Calculated properties

- NaK3ZrSe4 [P-43m], on the lattice of NaAg3ZrSe4: DFT (PBEsol) computed bandgap 1.46 eV
- ordered Sr0.5Ca0.5Br [R-3m]: hybrid DFT (HSE06) (remark: without LO-TO splitting) highest optical phonon frequency at Γ 149 cm-1